Within DFT (r2SCAN), Sb substituting for Ta in amorphous Ta50C25N25 (mean value over the sites sampled) (remark: a learned potential made the glass) is found to have a Bader charge on the Sb atom of 0.18 e, a Sb Bader volume of 20.0 Å³, a local magnetic moment of Sb of 0 Bohr magnetons and a nearest-neighbor distance of Sb of 2.27 Å.
Within DFT (r2SCAN), Sb_Ru in Ru2Al3 in I4/mmm, no. 139 is found to have a Bader charge on Sb of -1.12 e, a magnetic moment on the Sb atom of 0 Bohr magnetons, an Ω_rel of 11.8 Å³, a minimum Sb-Al distance of 2.75 Å and a minimum Sb-Ru distance of 2.80 Å.
Within r2SCAN on r2SCAN+rVV10 geometries, a Sb atom (bonded to 3 Cu of the surface) of reacted SbI3 (split into Sb (on Cu) and 3 × I (on Cu)) on clean Cu(111) (coverage = 1.14/nm2) (remark: other products may be lower) is found to have a Q_Bader of Sb (ground state) of 0.09 e, a net Bader charge of the core-ionized antimony atom, core-hole charge included of -0.19 e and a number of electrons gained by the adsorbate on core-hole formation from Bader analysis, which overestimates the charge transfer of 1.27.